Computed values

compound  case  method  remark  common logarithm of an upper bound on the high-pressure-limit rate constant in s⁻¹ at 200 °C  common logarithm of an upper bound on the high-pressure-limit rate constant in s⁻¹ at 300 °C  common logarithm of an upper bound on the high-pressure-limit rate constant in s⁻¹ at 400 °C
gas-phase reaction TeH(iBu) → TeH + iBu  -  a collision-limit estimate on ωB97M(2)//PBE0-D3(BJ)  not checked against measurements; spin-orbit coupling is treated only roughly  -6.5  -2.2  0.8
gas-phase reaction HfF3(OH) → HfF3 + OH  -  a collision-limit estimate on ωB97M(2)//PBE0-D3(BJ)  not checked against measurements  -43.8  -33.2  -25.8
gas-phase reaction Sr(tfac)2 → Sr(tfac) + tfac  tfac: trifluoroacetylacetonato  a collision-limit estimate on PBE0-D3(BJ)  not checked against measurements  -34.9  -25.2  -18.4
gas-phase reaction HfCl3(NHEt) → HfCl3 + NHEt  -  a collision-limit estimate on PBE0-D3(BJ)  not checked against measurements  -26.7  -18.8  -13.2
gas-phase reaction [Ga(OH)]2 → 2 Ga(OH)  -  a collision-limit estimate on ωB97M-V//PBE0-D3(BJ)  not checked against measurements  5.6  7.7  9.2
the gas-phase reaction PdCl2(tmeda) → PdCl(tmeda) + Cl  tmeda: tetramethylethylenediamine  a collision-limit estimate on PBE0-D3(BJ)  not checked against measurements  -17.9  -11.6  -7.2
gas-phase reaction Sr(OiPr)2 → Sr(OiPr) + OiPr  -  a collision-limit estimate on ωB97M(2)//PBE0-D3(BJ)  not checked against measurements  -23.6  -16.3  -11.1
gas-phase reaction NHCl2 → NCl2 + H  -  a collision-limit estimate on PBE0-D3(BJ)  not checked against measurements  -18.4  -12.3  -8.0